Simulation summary

(101)-oriented ordered CuGa0.5Al0.5S2 surface [No. 82] by HSE06, as a correction to r2SCAN+rVV10 -> ionisation energy by HSE06 6.14 eV, electron affinity by HSE06 at the most stable face 3.34 eV
Cu2HgGeTeS3 [Cm], (110) surface by HSE06, as a correction to r2SCAN+rVV10 (remark: from the mean of two faces 0.6 eV apart; a learned potential puts a cut that couldn't be used 0.08 J/m² lower) -> ionisation energy by HSE06 5.19 eV, electron affinity by HSE06 at the most stable face 4.17 eV